Computed values

CuGaS2 in R-3m, no. 166 by MACE-MPA-0 (machine-learned potential) → formation enthalpy -0.39 eV atom⁻¹
YCuSTe in R-3m, no. 166 by BEEF-vdW → formation enthalpy -1.16 eV atom⁻¹
BaScMg in Imma by HSE06 (remark: doubtful: it includes the strain energy of another functional's geometry) → formation enthalpy 0.15 eV atom⁻¹
La2ZnTiO6 in R-3, no. 148 by HSE06 → formation enthalpy -3.11 eV atom⁻¹